First-principles data

Within LAK on r2SCAN geometries, an O atom (bonded to 1 In, 1 Ga and 1 Zn; 3.08 Å from the defect) at interstitial H (charge +1; as a hydroxyl; nearest metals Ga at 2.4 Å, In at 2.7 Å, Ga at 2.8 Å, Zn at 2.9 Å and Ga at 2.9 Å) in InGaZnO4 in a low-density amorphous state at 5.53 g/cm³ (remark: such values missed their lab check; a learned potential made the glass) is found to have a quadrupole coupling C_Q of ¹⁷O of 4.71 MHz.